Calculated properties

## InScZnO4 (R3m)
GGA-PBEsol results
average electron effective mass: 0.26 m_e

## cadmium metastannate (CdSnO₃) (No. 161)
GGA-PBEsol results
cell volume per atom: 12 Å^3/atom